DFT results

r2SCAN on HSE06 geometries gives C on N's site next to a vacancy of N in wurtzite AlN (space group P63mc) (charge -1, spin 1/2, about Cs symmetry, nucleus: N with 4 Al at 1.87 to 1.90 Å, 1.9 Å from the atom with the most spin, mean of 2 alike) (remark: in a test radical the isotropic part was over 25% off the all-electron value) a ¹⁴N Fermi contact hyperfine constant of 16.3 MHz and a dipolar hyperfine coupling T of ¹⁴N (A∥ = A_iso + 2T) of 1.61 MHz.
DD-PBE0 on HSE06 geometries gives a H interstitial defect in cubic BN (space group F-43m, cubic) (charge 0, spin 1/2, about C3v symmetry, nucleus: N with 1 H at 1.05 Å and 3 B at 1.52 Å, 2.36 Å from the atom with the most spin) a ¹⁴N Fermi contact hyperfine constant of 57.8 MHz, a dipolar hyperfine coupling T of ¹⁴N (A∥ = A_iso + 2T) of 10.6 MHz, an e²Qq/h (¹⁴N) of 0.24 MHz and a ∫(ρ↑ − ρ↓) dV over the atom's Voronoi cell of 0.161 electrons.